First-principles data

According to hybrid DFT (HSE06), Ga on a lattice site next to Te on a lattice site in Si (charge 0, spin 1/2, about C3v symmetry, nucleus: Si with 4 Si at 2.35 to 2.36 Å, 5.77 Å from the atom with the most spin, mean of 3 alike) (remark: the cell is far too small for this state; sensitive to the k-mesh; the isotropic part lacks core polarization) has a weakest principal silicon-29 hyperfine coupling of -21.9 MHz, a median-magnitude eigenvalue of A(²⁹Si) of -22.1 MHz and a silicon-29 hyperfine interaction along the principal axis of strongest coupling of -22.6 MHz.

According to hybrid DFT (HSE06), a substitutional Ir impurity at the Si site in 4H-SiC (4H polytype, charge 0, spin 1/2, on the hexagonal site of Si, about Cs symmetry, nucleus: Si with 4 C at 1.86 to 1.88 Å, 3.11 Å from the atom with the most spin, mean of 2 alike) (remark: the isotropic part lacks core polarization) has a weakest principal silicon-29 hyperfine coupling of -20.1 MHz, a median-magnitude eigenvalue of A(²⁹Si) of -21.1 MHz and a silicon-29 hyperfine interaction along the principal axis of strongest coupling of -25.0 MHz.